Q: What does HSE06 give for a neutral Co antisite on the Zr site (CoZr) (next to 8 Co and 6 Zr) in Zr3Co2Zn (P4/mmm, No. 123) (24-atom cell, from the pure elements) (remark: doubtful: it includes the strain energy of another functional's geometry)?
A: The ΔE_f is -8.06 eV.

Task: estimate the PBEsol result for a (010) film of ZrTaC2 (about 9 Å thick).
Answer: work function φ 3.60 eV

Q: What does PBEsol give for Zn substituting for Al in YPt2Al3 (P-3m1) (1 in 27)?
A: The energy of substitution is 0.46 eV.

Task: estimate the r²SCAN result for a neutral Ag self-interstitial (Ag_i) in Ag3CuF8 (R-3m, No. 166) (24-atom cell) (remark: doubtful).
Answer: total spin magnetic moment of the cell 1 μB

Q: What does HSE06 give for a neutral Si self-interstitial (Si_i) in Si6C (R3m, No. 160) (42-atom cell, Si-rich) (remark: doubtful: it includes the strain energy of another functional's geometry)?
A: The ΔE_f is 0.58 eV.

Q: What does r²SCAN give for a (001) surface slab of AuBiO2 (about 12 Å thick (on the ordered crystal's own axes), with As for the outermost Bi)?
A: The calculated minimum vertical band gap is 1.875 eV.

Q: What does PBEsol give for a Sc-for-Sr substitution (ScSr) in SrWO4 (C2/c, No. 15) (1 in 4) (remark: doubtful: it relaxed to a cell whose proportions differ from the given one's by over 8%)?
A: The total spin magnetic moment of the cell is 0.655 μB and the maximum local spin moment is 0.124 μB.

Q: What does MACE-MPA-0 (machine-learned potential) give for Hg2Mg3STe2Se2 (Pm, No. 6)?
A: The B_0 is 37 GPa.

Task: estimate the PET-OMat-S+D3(BJ) (machine-learned potential) result for a neutral As vacancy defect (VAs) (next to 4 Al) in InAl3P2As2 (P3m1, No. 156) (32-atom cell, from the pure elements).
Answer: ΔE_f 3.75 eV

Q: What does HSE06 give for Zr4CoRu3Si4 (P-1, No. 2) (remark: doubtful: it includes the strain energy of another functional's geometry)?
A: The formation enthalpy is -0.93 eV per atom.

Q: What does r²SCAN give for the (11-20) surface of InCrO2 (R-3m) (4.5 Å film)?
A: The work function φ is 3.85 eV.

Q: What does HSE12 give for fluorite CaF2?
A: The calculated maximum bandgap in the neighbourhood of the Fermi energy is 10.02 eV and the calculated E_LUMO − E_HOMO is 10.02 eV.
In the lab, it shows a band gap of 12.0 eV (298 K).

Q: What does PBEsol give for an As-for-Zn substitution (AsZn) in Zn2SiO4 phase II (1 in 8)?
A: The energy of substitution is 3.80 eV.

Q: What does RPA@PBEsol give for TiMo3 (Fm-3m, No. 225) (remark: doubtful: it includes the strain energy of another functional's geometry)?
A: The formation enthalpy is -0.10 eV per atom.

Task: estimate the PBEsol result for a neutral Au self-interstitial (Au_i) in Au5Cu3Sn8 (P3m1, No. 156) (48-atom cell, from the pure elements).
Answer: ΔE_f 0.27 eV

Task: estimate the PBEsol result for YZrAs (100) (P4/nmm, No. 129) (4.1 Å film).
Answer: work function φ 3.28 eV

Task: estimate the PBEsol result for FrAgSnF6 (P312, No. 149).
Answer: cell volume per atom 22.2 Å³/atom

Task: estimate the r²SCAN result for a neutral Ca vacancy defect (VCa) in CaPd3S4 (Pm-3n, No. 223) (32-atom cell, from the pure elements).
Answer: ΔE_f 6.92 eV

Q: What does PBEsol+DMFT give for FePt3 (100) (I4/mmm, No. 139) (5.8 Å film)?
A: The largest long-lived d-shell local moment in the paramagnetic state is 2.987 μB and the maximum instantaneous local moment of a d shell is 3.112 μB.

Task: estimate the r²SCAN result for a neutral B interstitial in ZrMnRh2 (P4/mmm) (32-atom cell, from the pure elements) (remark: not the ground state).
Answer: ΔE_f 0.43 eV

Q: What does r²SCAN give for SiSn (Pmna)?
A: The formation enthalpy is 0.14 eV per atom.

Task: estimate the r2SCAN+SOC result for Hf2MoRu (110) (P4/mmm, No. 123) (11.4 Å film) (remark: doubtful: it includes the strain energy of another functional's geometry).
Answer: surface energy γ 2.50 J/m2

Q: What does MS-PBEl give for Hf2N2Se (11-20) (P63/mmc, No. 194) (7.2 Å film)?
A: The ionization energy is 5.99 eV.

Q: What does r2SCAN+rVV10 give for LuFe4B (P6/mmm, No. 191)?
A: The electronic DOS in a window of about ±0.4 eV centered on the Fermi energy is 0.479 states/eV per atom, the near-E_F spin polarization is -29.50 % and the maximum local spin moment is 2.766 μB.

Q: What does PBEsol give for Cs3MnH5 (I4/mcm, No. 140)?
A: The calculated maximum bandgap in the neighbourhood of the Fermi energy is 1.339 eV and the calculated E_LUMO − E_HOMO is 1.339 eV.

Q: What does PBEsol give for PbMn2O6 (11-20) (P-31m, No. 162) (4.9 Å film) (remark: not the ground state)?
A: The ionization energy is 5.99 eV.

Task: estimate the r²SCAN result for a Se-for-In substitution (SeIn) (site 1 of 2) in InSb-IV (Cmcm, No. 63) (1 in 12) (remark: doubtful: it includes the strain energy of another functional's geometry).
Answer: energy of substitution -0.18 eV

Q: What does vdW-DF2 give for a Co-for-Si substitution (CoSi) in MnFe2Si (Fm-3m, No. 225) (1 in 8) (remark: doubtful: it includes the strain energy of another functional's geometry)?
A: The energy of substitution is 1.61 eV.

Task: estimate the HISS result for Pd6AgBi (P4/mmm).
Answer: electronic DOS in a window of about ±0.4 eV centered on the Fermi energy 0.402 states/eV per atom

Q: What does PBEsol give for a neutral Pd vacancy defect (VPd) in Ta3Pd2 (I4/mmm, No. 139) (25-atom cell)?
A: The electronic DOS in a window of about ±0.4 eV centered on the Fermi energy is 0.765 states/eV per atom.

Task: estimate the r²SCAN result for Pd3Au4 (010) (Immm, No. 71) (9.8 Å film).
Answer: surface energy γ 1.48 J/m2

Q: What does PBEsol give for Ge4S2SeTe (010) (P21/m, No. 11) (5.9 Å film)?
A: The ⟨d_NN⟩ is 2.433 angstrom, the film thickness (nucleus to nucleus) is 4.196 angstrom and the shortest interatomic distance d_min is 2.214 angstrom.